DFT results

Q: What does vdW-DF2 give for GeH2 adsorbed on the clean Cu(111) surface (coverage 1.14 per nm², intact) (remark: at best metastable, as a reacted form is lower in r2SCAN+rVV10)?
A: The shortest adsorbate–surface Ge–Cu distance is 2.54 Å.